{"compound": "AlCl₆KRb₂", "space_group": "Fm-3m", "method": "r²SCAN+rVV10", "highest NQR line (Cl) [MHz]": 9.36}
{"compound": "Ba₂O₆TcZn", "space_group": "Fm-3m", "method": "r²SCAN", "highest NQR line (O) [MHz]": 0.875}
{"compound": "Cl₆In₂LiSc", "space_group": "Fm-3m", "method": "r²SCAN+rVV10", "highest NQR line (Cl) [MHz]": 4.32}
{"compound": "BCFeSc", "space_group": "P4/nmm", "method": "r²SCAN", "highest NQR line (B) [MHz]": 0.995, "field gradient Vzz (C) [×10²¹ V/m²]": -2.92, "field gradient's asymmetry (C)": 0.00}